We ran N12 on hexagonal Lu3CuSiSe7 (P63) (remark: doubtful: it includes the strain energy of another functional's geometry) and found that its formation enthalpy is -1.15 eV/atom.
We ran PBEsol on rhombohedral CsRbSn2O3 (R-3m) and found that its formation enthalpy is -1.44 eV/atom.
We ran r2SCAN+rVV10 on hexagonal ScTiPt (P-62m) and found that its formation enthalpy is -0.93 eV/atom.
We ran SevenNet-l3i5 (machine-learned potential) on orthorhombic Mg2ZrCu (Cmcm) and found that its formation enthalpy is -0.05 eV/atom.
When rhombohedral LiIrSi2O6 (R3) is calculated with r²SCAN, the formation enthalpy is -2.03 eV/atom.
We ran r2SCAN+rVV10 on Zr2FeGaC (P4/mmm) (remark: not the ground state) and found that its formation enthalpy is -0.52 eV/atom.
We ran LDA on ZrTaNi2Si4 (P4mm) (remark: doubtful: it includes the strain energy of another functional's geometry) and found that its formation enthalpy is -0.66 eV/atom.
When monoclinic RuPdPt6Ge4 (Pm) is calculated with r²SCAN (remark: doubtful: it includes the strain energy of another functional's geometry), the formation enthalpy is -0.34 eV/atom.